compound & system & functional & remark & result \\
\hline
AlN(10$\bar{1}$0) with 1 ML of OH on Al and 1 ML of H on N (1 ML = one per top-layer atom of that element) & Hf atom (in C6H18HfN3; bonded to 3 N, and to 2 O of the surface) of the adsorbed product of the step O-H* + Hf(NMe2)4 → O-Hf(NMe2)3* + HNMe2, at a coverage of 1.08/nm² & r²SCAN+rVV10 & the surface is metastable, as it has a lower form; the product may have lower forms & minimum Hf–N bond length 2.05 Å; longest Hf-N bond distance 2.08 Å; shortest adsorbate–surface Hf–O distance 1.98 Å; longest Hf–O bond length to the surface 2.36 Å; height above the topmost non-hydrogen atom of the adsorbate-free surface 1.6 Å \\
NH$_2$/NH-terminated β-Si$_3$N$_4$(0001) with 6.0 NH$_2$ nm⁻² and 6.0 NH nm⁻² & Hf atom (in C7H14HfN3; bonded to 3 N and 5 C, and to N of the surface) of the adsorbed product of the step N-Hf(C5H5)(NMe2)2* + N2H4 → N-Hf(C5H5)(NMe2)(NHNH2)* + HNMe2 (earlier: HfCp(NMe2)3 binds at N-H and loses NMe2 as HNMe2), at a coverage of 0.67/nm² & r²SCAN+rVV10 & the product may have lower forms & minimum Hf–N bond length 2.07 Å; longest Hf-N bond distance 2.27 Å; minimum Hf–C bond length 2.49 Å; longest Hf-C bond distance 2.57 Å; Hf–N bond length to the surface 2.08 Å; height above the topmost non-hydrogen atom of the adsorbate-free surface 2.1 Å \\
bare W(110) & Hf atom (in C6H18HfN3; bonded to 3 N, and to 2 W of the surface) of the adsorbed product of the step Hf(NMe2)4 → Hf(NMe2)3* + NMe2*, coverage 0.88 per nm² & r²SCAN+rVV10 & the product may have lower forms & minimum Hf–N bond length 2.05 Å; longest Hf-N bond distance 2.17 Å; shortest adsorbate–surface Hf–W distance 2.82 Å; longest Hf–W bond length to the surface 3.50 Å; height above the topmost non-hydrogen atom of the adsorbate-free surface 2.5 Å \\
pristine ($\bar{1}$11) facet of m-HfO$_2$ & Hf atom (in C6H18HfN3; bonded to 3 N, and to 3 O of the surface) of the adsorbed product of the step Hf(NMe2)4 → Hf(NMe2)3* + NMe2*, at a coverage of 0.76/nm² & r²SCAN+rVV10 & the product may have lower forms & minimum Hf–N bond length 2.03 Å; longest Hf-N bond distance 2.20 Å; shortest adsorbate–surface Hf–O distance 1.97 Å; longest Hf–O bond length to the surface 2.37 Å; height above the topmost non-hydrogen atom of the adsorbate-free surface 1.1 Å \\
α-cristobalite SiO$_2$(101) with 4.9 Q³ silanols/nm² & Hf atom (in C16H41HfN4; bonded to 4 N, and to O of the surface) of reacted Hf(NEt2)4 (turned into C16H41HfN4 (with H from the slab, on O)), at a coverage of 0.61/nm² & r²SCAN+rVV10 & other products may be lower & minimum Hf–N bond length 2.03 Å; longest Hf-N bond distance 2.45 Å; Hf–O bond length to the surface 2.12 Å; height above the topmost non-hydrogen atom of the adsorbate-free surface 2.3 Å \\
Mo(110), with half a layer of O in threefold hollows (2×1) & Hf atom (in C9H17HfN2; bonded to 2 N and 5 C, and to 2 O of the surface) of reacted HfCp(NMe2)3 (split into C9H17HfN2 (on Mo and O) and C2H6N (on Mo)), coverage 0.89 per nm² & r²SCAN+rVV10 & other products may be lower & minimum Hf–N bond length 2.07 Å; longest Hf-N bond distance 2.23 Å; minimum Hf–C bond length 2.50 Å; longest Hf-C bond distance 2.61 Å; shortest adsorbate–surface Hf–O distance 2.13 Å; longest Hf–O bond length to the surface 2.19 Å \\
zinc-blende ZnS(110), with one H2S for each top Zn, a third of them split into SH and H & Hf atom (in C6H18HfN3; bonded to 3 N, and to 2 S of the surface) of the adsorbed product of the step S-H* + Hf(NMe2)4 → S-Hf(NMe2)3* + HNMe2, at a coverage of 0.82/nm² & r²SCAN+rVV10 & the surface is metastable, as it has a lower form; the product may have lower forms & minimum Hf–N bond length 2.00 Å; longest Hf-N bond distance 2.04 Å; shortest adsorbate–surface Hf–S distance 2.68 Å; longest Hf–S bond length to the surface 2.72 Å; height above the topmost non-hydrogen atom of the adsorbate-free surface 1.9 Å \\
ZnO(0001) (wurtzite, hydroxylated, 5.6 bridging OH/nm²) & Hf atom (in C6H18HfN3; bonded to 3 N, and to 2 O of the surface) of the adsorbed product of the step O-H* + Hf(NMe2)4 → O-Hf(NMe2)3* + HNMe2, at a coverage of 0.92/nm² & r²SCAN+rVV10 & the slab has an unscreened polarization field; the product may have lower forms & minimum Hf–N bond length 2.04 Å; longest Hf-N bond distance 2.31 Å; shortest adsorbate–surface Hf–O distance 1.88 Å; longest Hf–O bond length to the surface 2.06 Å; height above the topmost non-hydrogen atom of the adsorbate-free surface 1.4 Å \\
clean Si(100)-p(2×2) with buckled dimers & Hf atom (in C9H17HfN2; bonded to 2 N and 5 C, and to 2 Si of the surface) of the adsorbed product of the step HfCp(NMe2)3 → Hf(C5H5)(NMe2)2* + NMe2*, at a coverage of 0.85/nm² & r²SCAN+rVV10 & the product may have lower forms & minimum Hf–N bond length 2.02 Å; longest Hf-N bond distance 2.30 Å; minimum Hf–C bond length 2.42 Å; longest Hf-C bond distance 2.56 Å; shortest adsorbate–surface Hf–Si distance 2.64 Å; longest Hf–Si bond length to the surface 3.25 Å \\
bare MgO(100) surface & Hf atom (bonded to 4 N, and to O of the surface) of intact adsorbed Hf(NMe2)4, at a coverage of 0.71/nm² & r²SCAN+rVV10 & - & minimum Hf–N bond length 2.07 Å; longest Hf-N bond distance 2.15 Å; Hf–O bond length to the surface 2.23 Å; height above the topmost non-hydrogen atom of the adsorbate-free surface 2.6 Å \\
bare InP(110) surface & Hf atom (in C6H18HfN3; bonded to 3 N, and to P of the surface) of the adsorbed product of the step Hf(NMe2)4 → Hf(NMe2)3* + NMe2*, at a coverage of 0.68/nm² & r²SCAN+rVV10 & the product may have lower forms & minimum Hf–N bond length 1.99 Å; longest Hf-N bond distance 2.18 Å; Hf–P bond length to the surface 2.60 Å; height above the topmost non-hydrogen atom of the adsorbate-free surface 1.7 Å \\
bare TiN(100) surface & Hf atom (in C9H24HfN3; bonded to 3 N, and to N of the surface) of the adsorbed product of the step Hf(NEtMe)4 → Hf(NEtMe)3* + NEtMe*, at a coverage of 0.86/nm² & r²SCAN+rVV10 & the product may have lower forms & minimum Hf–N bond length 2.04 Å; longest Hf-N bond distance 2.10 Å; Hf–N bond length to the surface 2.07 Å; height above the topmost non-hydrogen atom of the adsorbate-free surface 2.2 Å \\
pristine ($\bar{1}$11) facet of m-ZrO$_2$ & Hf atom (in C6H18HfN3; bonded to 3 N, and to 3 O of the surface) of the adsorbed product of the step Hf(NMe2)4 → Hf(NMe2)3* + NMe2*, at a coverage of 0.75/nm² & r²SCAN+rVV10 & the product may have lower forms & minimum Hf–N bond length 2.03 Å; longest Hf-N bond distance 2.21 Å; shortest adsorbate–surface Hf–O distance 1.98 Å; longest Hf–O bond length to the surface 2.32 Å; height above the topmost non-hydrogen atom of the adsorbate-free surface 1.1 Å \\